At the DFT (LDA) level, InAlN2 (P3m1) (remark: doubtful: it includes the strain energy of another functional's geometry) shows a ΔE_f of -0.9 eV/atom. According to DFT (PBE), a two-dimensional structure of WSeTe (remark: doubtful) has an electron affinity χ of 3.2 eV. At the DFT (PBE) level, Mn2P (dimanganese phosphide) (P-62m, No. 189) shows a cell parameter a of 6.073 Å and a unit-cell parameter c of 3.258 Å. Experiment gives Mn2P (P-62m) a = 6.09, c = 3.46 Å (C22 type). At the DFT (PBE) level, tetragonal lead(II) tungstate shows a calculated minimum vertical band gap of 3.388 eV. As measured, it has a band gap of 3.9 eV (scheelite).